(110)-oriented MgF2 surface, reaction Mg(NH3)2* + 2 F* → Mg vacancy + MgF2(NH3)2(g) at a top Mg atom (originally bonded to 5 F), surface unit cell of 1.58 nm² / HSE06-D3(BJ)//r2SCAN+rVV10 (remark: not checked against measurements; a state may be metastable) / energy to desorb the etch product: 5.11 eV
α-cristobalite SiO2(101) with 4.9 single silanols per nm², band of the C-C stretch of CH bonded to two C and Ru (mixed with the bend of CH bonded to two C and Ru; the lower in wavenumber of 2 such; 2 modes per cell) at the reacting site after the step O-H* + Ru(EtCp)(dmpd) → O-Ru(EtCp)* + Hdmpd (dmpd = 2,4-dimethylpentadienyl), 1.6 nm² cell / r2SCAN+rVV10 (remark: the product may have lower forms) / d_avg of the bonds involved in the stretching mode: 1.437 angstrom / Cartesian spring constant between the bonded atoms along the internuclear axis: 27.1 eV/Å² / contribution of the assigned motion to the band: 40 %
Ru substituting for one Ti atom at a depth of 1.8 Å in Si-terminated C54 TiSi2(111), lattice parameters a < b < c / r2SCAN+rVV10 on rescaled rev-vdW-DF2 geometries (remark: the same calculation in rev-vdW-DF2 missed its lab check on pure metals; the clean surface is partly reconstructed) / formation energy of substitutional Ru on the Ti site (referenced to the elemental solids): 0.83 eV / E_seg (vs. equivalent site 4.7 Å deep, negative when this site is preferred): 0.12 eV
Mg(OAc)⁻ formation through loss of neutral OAc in DEA to gaseous Mg(OAc)2 / r2SCAN-D4//ωB97X-D3(BJ) (remark: not checked against measurements) / thermodynamic energy threshold E_thr at 0 K: 4.38 eV
gaseous SnCl2(CO), name: carbonyldichlorotin / binary-encounter-Bethe (BEB) theory on Hartree-Fock orbitals with an ωB97M-V threshold (remark: not checked against measurements) / ionization rate constant K_iz for Maxwellian electrons at T_e = 2 eV: 3.1e-16 m³/s / ionization rate constant K_iz for Maxwellian electrons at T_e = 3 eV: 2.7e-15 m³/s / ionization rate constant K_iz for Maxwellian electrons at T_e = 5 eV: 1.8e-14 m³/s / ionization rate constant K_iz for Maxwellian electrons at T_e = 10 eV: 9.2e-14 m³/s
clean Si(100)-p(2×2) surface with asymmetric dimers, N atom (bonded to 2 C and Zr; one of 2 alike) of intact adsorbed Zr(NMe2)4, adsorbate coverage of 0.85 per nm² / PBEsol ΔSCF on r2SCAN+rVV10 geometries (remark: not checked against measurements) / N 1s binding energy shift with respect to N bound to 2 C and one Zr in gas-phase TDMAZr: 0.14 eV
bulk MnCl2 [R-3m], etch reaction MnCl2(s) + Hacac(g) → MnCl(acac)(g) + HCl(g) / r2SCAN+rVV10 / overall reaction energy per atom removed: 2.13 eV
polar orthorhombic (Pca21) Hf0.5Zr0.5O2 with Er on 6.25% of the cation sites and compensating vacancies on 1.56% of the O sites, (001) film at 0% biaxial strain, one quasi-random Hf15Zr15Er2O63 cell / r2SCAN+rVV10 (remark: not checked against measurements) / mean static dielectric constant at fixed strain: 22.8 / out-of-plane static dielectric constant at fixed strain: 24.5 / ⟨ε_∞⟩: 4.83 / ε_11^S (static, a = long axis): 19.8 / static dielectric constant along b at fixed strain: 24.0 / static dielectric constant along the polar c axis at fixed strain: 24.5
Bi-doped 3C-SiC (F-43m) with 3.7% of the Si sites substituted (1.8×10²¹ cm⁻³), periodic charge-neutral doping, pristine r2SCAN lattice constants / DFT (r2SCAN) (remark: not checked against measurements) / change in the Fermi level's height above the CBM on including SOC (rigid bands of the undoped host filled with as many electrons): 0.000 eV
aqueous oxidation of the Si-C bond of Si(OH)3-CH2SiH3 (a cluster model of SiC or SiCO) by HO2⁻, with 3 extra water molecules treated explicitly, 1 mol L⁻¹ etchant, oxidation via a multistep mechanism / B3LYP-D4/C-PCM (remark: this method missed its lab check) / rise in G at 25 °C evaluated between the same two points as the ωB97M-V barrier: 116.5 kJ/mol
monoclinic (P21/c) ZrO2 with Si on 6.25% of the cation sites, stress-free, one quasi-random Zr30Si2O64 cell / r2SCAN+rVV10 / effective number of nearest neighbors of Si: 4.0 / average length of bonds to Si: 1.667 angstrom / effective number of nearest neighbors of Zr: 6.5 / average length of bonds to Zr: 2.132 angstrom / effective number of nearest neighbors of O: 3.1 / average length of bonds to O: 2.077 angstrom
gaseous W2Br8S2 in the saturated vapor over solid W2Br8S2, molecular crystal, space group P21/c, 2 formula units per primitive cell / rev-vdW-DF2 (remark: this method missed its lab check on differences between like compounds; melting and decomposition are ignored; the crystal's vibrations may need more k-points; this functional's sublimation energies depend on the pseudopotentials) / mole fraction at the temperature giving a vapor pressure of 1 Torr: 1.3e-07
V_Si defect near SiO2-covered Si(001) (model 3), d = 3.3 Å into Si from interface 2, 4 bonded Si neighbours / hybrid DFT (HSE06) (remark: one site in one model; a metastable level; a nearby site is lower; a lower state of another sort isn't counted; the defect moves or rebonds away from this site; includes a wider rearrangement of the stack; this method missed its lab check) / ε(0/-2) − E_VBM, Si: 0.92 eV / ε(-1/-2) − E_VBM, Si: 0.61 eV / thermodynamic transition level (-1/-2), energy below the conduction band minimum of Si: 0.51 eV / trap energy E_T − E_V for the -1/-2 transition, with respect to the a-SiO2 valence band: 4.76 eV / (-1/-2) charge transition level below the CBM of amorphous SiO2: 2.71 eV
the reaction Ti(CH3)F3* → TiF3* + CH3* on Al-terminated γ-TiAl(110) / harmonic transition-state theory on RPBE//rev-vdW-DF2 (remark: may include the slab's own magnetism) / log10(k_rev/s⁻¹) at 300 °C, per site at unit coverages: 8.0
H-transfer step from adsorbed CHNC(CH3)NC to the Ni(111) surface, CHNC(CH3)NC* → CNC(CH3)NC* + H* / rev-vdW-DF2 (remark: not checked against measurements) / ΔE_rxn (species adsorbed separately): -0.72 eV
gaseous ClCO⁻, singlet, in loosely held pieces, anion of: chloroformyl radical / ωB97X-D3(BJ) / interatomic distance d(C-O): 1.131 angstrom / interatomic distance d(C-Cl): 3.057 angstrom / Cl–C–O angle: 100 °
Σ83 (735)[11-2] symmetric tilt grain boundary in rock-salt TiC / r2SCAN + Landauer transport (remark: this method missed its lab check on pure metals' clean boundaries) / areal resistance: 17.0 fΩ m² / mean reflection coefficient for electrons: 84.8 % / G/A (Landauer): 0.04989 ×10¹⁵ S/m²
gaseous Bi(vinyl), name: vinylbismuth / PBE0-D3(BJ)//ωB97X-D3(BJ) (remark: not checked against measurements) / vertical ionization potential: 7.48 eV / adiabatic ionization potential: 7.47 eV / vertical first electron affinity: 1.10 eV / adiabatic EA: 1.17 eV / first VDE of the corresponding monoanion: 1.16 eV
the fcc Cu(111) / about 10 Å of melt-quenched Ta2N / fcc Cu(111) junction, the lowest in energy of 3 small samples, listed from the bottom up, close-packed rows parallel, the two leads twinned / LAK + Landauer transport (remark: the same calculation in r2SCAN missed its lab check on sharp joins of pure metals; a learned potential made the glass) / areal resistance: 2.91 fΩ m² / mean reflection coefficient for electrons: 76.4 % / G/A (Landauer): 0.2630 ×10¹⁵ S/m²
Ia-3 In2O3 containing 1.9×10²¹ Ti atoms/cm³ in place of 6.25% of the In atoms, charge-neutral periodic doping, site bonded to 6 oxygen atoms, cell fixed to the undoped r2SCAN lattice, dopant site symmetry 2, no spin-orbit interaction / LAK on r2SCAN geometries (remark: not checked against measurements; another form is close in energy, and other methods may prefer it) / avg. energy of the Ti d level in the CB (vs. VBM): 4.08 eV / lower edge of the Ti d level in the conduction band relative to the VBM: 3.80 eV / top of the Ti d states in the conduction band, measured from the valence band maximum: 4.69 eV / occupancy of the Ti d level in the conduction band: 0.0 % / Ti-projected weight of the Ti d resonance in the conduction band: 74 %
InGaZnO4 in the amorphous phase, 13 non-hydroxyl O atoms (those within 4 Å of the defect) at interstitial H (charge -1; as a hydroxyl; nearest metals Zn at 2.5 Å, Zn at 2.6 Å, In at 2.6 Å, In at 2.8 Å and Ga at 2.9 Å) / DFT (r2SCAN) (remark: not checked against measurements; a learned potential made the glass; metals trap two of the electrons, and in HSE06 such forms are almost never as stable as charge +1; includes a lasting rearrangement of the glass; without the cell's charged background, about 0.2 eV higher per unit of positive charge) / average initial-state O 1s BE shift vs. the same atoms in the defect-free cell: -0.19 eV
reaction SiF* → F* + Si* on Si-terminated MnP-type RhSi(011) (axes b < a < c) / optB88-vdW//rev-vdW-DF2 (remark: the same calculation in rev-vdW-DF2 missed its lab check) / transition-state energy relative to the adsorbed reactant: 0.56 eV
amorphous In-Ga-Zn oxide (In:Ga:Zn = 4:2:3), O atom (bonded to 2 In and 1 Zn; 3.32 Å from the defect) at an O vacancy (charge +2; the missing O was bonded to 4 In; nearest metals In at 2.3 Å, In at 2.3 Å, In at 2.6 Å, In at 2.6 Å and In at 3.3 Å) / LAK on r2SCAN geometries (remark: such values missed their lab check; a learned potential made the glass) / electric quadrupole coupling constant C_Q of the O-17 nucleus: 5.24 MHz
gaseous TaI4 / PBE0-D3(BJ) / dipole moment (magnitude): 0.00 D / HOMO level: -5.51 eV / calculated HOMO-LUMO gap: 2.07 eV / zero-point vibrational energy: 6.4 kJ/mol / standard molar entropy S°_m(298 K): 441 J/(mol K)